DFT results

DFT-r2SCAN gives ordered LaSe1.75S0.25 (space group P1) a lattice thermal conductivity in its best direction at 300 K by the Boltzmann equation in r2SCAN of 1.97 W/(m K).